With HISS, we obtain for vacant O site near the junction of Si2N2O with the (001) surface of Si (a-Si2N2O side, 1.8 Å from interface 2, site with 2 Si nearest neighbors) (remark: one site in one model; shallow levels aren't counted; the defect moves or rebonds away from this site; its rebonding leaves an atom further out short of a bond) a stable charge state at the Si VBM of 1 e.